DFT results

Task: estimate the DFT-r2SCAN result for a neutral Pt vacancy in half-Heusler TiPtGe (space group F-43m) (24-atom cell).
Answer: calculated largest energy gap near the Fermi level 0.710 eV and calculated energy gap between occupied and unoccupied states 0.710 eV